Simulation summary

Task: estimate the B2GP-PLYP-D3(BJ)//ωB97X-D3(BJ) result for I-atom loss on electron ionization of gaseous SbH2I (products: SbH2⁺ + I + 2 e⁻) (remark: not checked against measurements).
Answer: thermochemical onset at 0 K 10.72 eV